Simulation summary

At the r2SCAN+rVV10 level, a surface In atom (bonded to 3 P, and to N of the adsorbate; 0.1 Å below the adsorbate-free surface's top heavy atom) beside the adsorbed product of the step Ti(NMe2)4 → Ti(NMe2)3* + NMe2* on clean (110) surface of InP (coverage = 0.68/nm2) (remark: the product may have lower forms) shows a shortest In-P bond distance of 2.54 Å, a largest bond length d(In–P) of 2.67 Å and a surface–adsorbate In–N bond length of 2.09 Å.